Calculated properties

Calculations on La<sub>8</sub>PdSn<sub>2</sub>(001) (C2/m, No. 12) (12.9 Å film) with hybrid DFT (HSE06) yield a work function of 3.0 eV.

With r2SCAN+SOC, we obtain for Pd<sub>8</sub>Ga<sub>2</sub>Ge(010) (Immm, No. 71) (10.5 Å film) a work function of 4.8 eV.

Calculations on Ti<sub>3</sub>FeIr<sub>2</sub>(110) (P4/mmm, No. 123) (4.1 Å film) with hybrid DFT (HSE06) yield a work function of 4.2 eV.

With vdW-DF-C09, we obtain for AuAg<sub>4</sub>(10-11) (R-3m, No. 166) (7.4 Å film) a work function of 4.4 eV.

Calculations on Ti<sub>4</sub>MoBi(010) (C2/m, No. 12) (3.4 Å film) with r2SCAN+SOC yield a work function of 3.6 eV.

Calculations on MnRuNiAl(110) (F-43m, No. 216) (6.2 Å film) with hybrid DFT (HSE06) yield a work function of 4.4 eV.

Calculations on the (10-10) surface of V2W (P-3m1) (11.0 Å film) with hybrid DFT (HSE06) yield a work function of 3.9 eV.

With hybrid DFT (HSE06), we obtain for Y<sub>3</sub>Ni<sub>2</sub>Zn(101) (P4/mmm, No. 123) (12.9 Å film) a work function of 3.4 eV.

Calculations on CaAs(10-10) (P-62m, No. 189) (11.3 Å film) with DFT (PBEsol) yield a work function of 3.2 eV.

Calculations on Sc<sub>4</sub>C<sub>2</sub>SbTe(11-20) (P-6m2, No. 187) (3.4 Å film) with DFT (r2SCAN) yield a work function of 3.2 eV.

With BEEF-vdW, we obtain for the (001) surface of La3Pt2Cu4 (C2/m) (8.0 Å film) a work function of 3.4 eV.

With DFT (r2SCAN), we obtain for the (110) surface of Hf4TiZn5 (P4/mmm) (6.8 Å film) a work function of 4.3 eV.

With hybrid DFT (HSE06), we obtain for YScPd<sub>2</sub>(110) (Fm-3m, No. 225) (9.5 Å film) a work function of 3.2 eV.

With DFT (PBEsol), we obtain for Ru<sub>2</sub>PtAg(11-20) (R3m, No. 160) (4.1 Å film) a work function of 4.7 eV.

With hybrid DFT (HSE06), we obtain for SrPt<sub>2</sub>Si(11-20) (P6<sub>2</sub>22, No. 180) (10.3 Å film) a work function of 3.7 eV.

With DFT (PBEsol), we obtain for the (110) surface of La5Ag4Sn (P4/mmm) (10.5 Å film) a work function of 3.0 eV.

Calculations on the (10-11) surface of Ce2SeF4 (R-3m) (3.5 Å film) with DFT (PBEsol) yield a work function of 4.7 eV.

Calculations on Ag<sub>3</sub>Cu(001) (P4/nmm, No. 129) (15.3 Å film) with DFT (PBEsol) yield a work function of 4.3 eV.

Calculations on Rh<sub>8</sub>Cu(110) (I4/mmm, No. 139) (22.6 Å film) with BEEF-vdW yield a work function of 5.3 eV.

Calculations on a (0001) film of Sc4Co2Au (about 14 Å thick (on the ordered crystal's own axes), with Zr for the outermost Sc) with rev-vdW-DF2 yield a work function of 2.9 eV.

Calculations on CaRu<sub>2</sub>CP(100) (Cmcm, No. 63) (7.5 Å film) with DFT (r2SCAN) yield a work function of 3.9 eV.

Calculations on NpS<sub>2</sub>(001) (P4/nmm, No. 129) (7.5 Å film) with PBEsol+SOC yield a work function of 4.4 eV.

With DFT (PBEsol), we obtain for the (100) surface of Ta2NbWRu2 (Cmmm) (4.4 Å film) a work function of 4.5 eV.

Calculations on substitutional Bi on the Se site (site 4 of 5) in a sheet of Ga<sub>6</sub>Se<sub>5</sub>S (1 in 15) with PBEsol+D3(BJ) (remark: doubtful) yield a work function of 5.5 eV.

Calculations on a (11-20) surface slab of CaNbB<sub>4</sub> (about 8 Å thick, with Ba for the outermost Ca) with TASK yield a work function of 1.9 eV.

With DFT (PBEsol), we obtain for the (100) surface of LaNi4In6 (I-42m) (10.0 Å film) a work function of 4.2 eV.

Calculations on Ba<sub>3</sub>Sr<sub>3</sub>Ca(0001) (P6<sub>3</sub>/m, No. 176) (10.3 Å film) with hybrid DFT (HSE06) yield a work function of 2.4 eV.

With DFT (r2SCAN), we obtain for the (100) surface of NbWMo4 (Cmm2) (9.5 Å film) a work function of 4.0 eV.

With rVV10, we obtain for a free-standing 2D crystal of HfSbTe<sub>4</sub> (C2/m, No. 12) (1 layer) a work function of 5.4 eV.

Calculations on the (110) surface of TaW5Mo4 (P4/mmm) (8.9 Å film) with DFT (r2SCAN) yield a work function of 4.8 eV.

With r2SCAN+rVV10, we obtain for the (100) surface of Ba4PBiO (I4mm) (7.7 Å film) a work function of 2.6 eV.

With r2SCAN+SOC, we obtain for La<sub>4</sub>RuIr(100) (Cmmm, No. 65) (4.7 Å film) a work function of 2.8 eV.